We ran r2SCAN on an O atom (bonded to 2 In and 2 Zn; 3.82 Å from the defect) at interstitial H (charge +1; as a hydroxyl; nearest metals Ga at 2.5 Å, In at 2.7 Å, Zn at 3.0 Å, In at 3.2 Å and Ga at 3.6 Å) in a-InGaZnO4 obtained at a quenching rate of 270 K ps⁻¹ (remark: not checked against measurements; a learned potential made the glass; without the cell's charged background, about 0.2 eV higher per unit of positive charge; with the core hole its sign may differ) and found that its O 1s XPS binding energy shift (initial-state approximation) referenced to the mean of all O sites in the defect-free film is 0.38 eV and its initial-state O 1s core-level binding energy shift relative to the same atom in the defect-free structure is 0.34 eV.